| Crystal | Space group | System | Functional | Remark | Result |
|---|---|---|---|---|---|
| Ru(hfac)(ads) + O(ads) → Ru(ads) + CF3C(O)2CHC(CF3)O(ads) on Ru(0001) | - | hfac: hexafluoroacetylacetonate | optB88-vdW//rev-vdW-DF2 | the same calculation in rev-vdW-DF2 missed its lab check; the saddle is only one stage's, and another may be higher; the barrier may be far too high, as the path may not begin at the reactant's lowest pose; DFT didn't follow the whole path | activation energy Ea (reference: reactants adsorbed separately) 1.62 eV |
| Nb | Im-3m | randomly placed interstitial C atoms, 6.0 per 100 lattice sites | r²SCAN on PBEsol geometries | - | density of states at the Fermi level 1.1 states/(eV atom) |
| amorphous InGaZnO_x (In/Ga/Zn molar ratio 1/1/2) | - | interstitial H (charge 0; as H on metal; nearest metals Zn at 1.8 Å, Ga at 2.7 Å, Zn at 2.9 Å, In at 2.9 Å and In at 3.2 Å) | HSE06 | not checked against measurements; a learned potential made the glass; the structure isn't a minimum in HSE06 | formation energy of this charge state above the mean of its two neighbours, positive if never stable, hydride only at -1 1.93 eV |
| cubic AlPt | No. 198 | freestanding 1.22 nm thick membrane with (100) surface orientation, made, 10 atomic layers, both faces Al/Pt-terminated and cut 0.92 Å above the next Al/Pt layer, with 4.2 O atoms/nm² adsorbed in an ordered layer on the top face, 300 K, current along the less conductive in-plane <100> axis | r²SCAN | not checked against measurements | ballistic conductance per unit width for a Fermi level shift of -0.2 eV 4.44 G₀/nm; ballistic conductance per unit width for a Fermi level shift of -0.1 eV 4.02 G₀/nm; ballistic conductance per unit width for a Fermi level shift of +0.1 eV 2.91 G₀/nm; ballistic conductance per unit width for a Fermi level shift of +0.2 eV 3.04 G₀/nm |
| AlCp adsorbed on Al-terminated Ni2Al3(10-11) | - | - | detailed balance with unit sticking on r²SCAN+rVV10//rev-vdW-DF2 | the same calculation in rev-vdW-DF2 missed its lab check on binding energies | log₁₀ of the desorption rate coefficient in s⁻¹ at 200 °C -4.0; log₁₀ of the desorption rate coefficient in s⁻¹ at 300 °C -0.6; log₁₀ of the desorption rate coefficient in s⁻¹ at 400 °C 1.7 |
| Al(Me-amd)(C2H5)2 on the Al-terminated RuAl(100) slab | - | Me-amd: N,N'-dimethylacetamidinate | rev-vdW-DF2 | this method missed its lab check on binding energies | free energy of adsorption with harmonic vibrational contributions at 200 °C and 10 Pa -0.17 eV; free energy of adsorption with harmonic vibrational contributions at 300 °C and 10 Pa 0.19 eV |
| a shorted capacitor of polar (Pca21) Hf0.5Zr0.5O2 (111) between Pt(111) electrodes | - | 10 cation planes thick, ordered alloy, fcc Pt strained to fit the film, abrupt single-domain model, polarization counted from cubic fluorite | PBEsol on r²SCAN+rVV10 geometries | the same calculation in HSE06 missed its lab check; an electrode reconstructed | electron Schottky barrier height with polarization pointing away from the interface 2.12 eV; electron Schottky barrier height with polarization pointing toward the interface 2.10 eV; EF − EV at the interface that the polarisation points away from 1.90 eV; depth of the valence-band maximum below the electrode Fermi level (P toward the interface) 1.92 eV |
| SiO2 (amorphous, surface OH: 4.1 nm⁻²) | - | band of the bend of OH bonded to Si (mixed with the motion of the slab's own bonds; Si-O stretch of OH bonded to Si; the 2nd highest in wavenumber of 3 such; one mode per cell) at the reacting site before the step O-H* + SiMe3(NMe2) → O-SiMe2(NMe2)* + CH4, 1.5 nm² cell | r²SCAN+rVV10 | such values missed their lab check in r2SCAN+rVV10; one small patch, and a learned potential made the glass; less sure, as it couples to atoms that were held | harmonic frequency ω 870 cm-1 |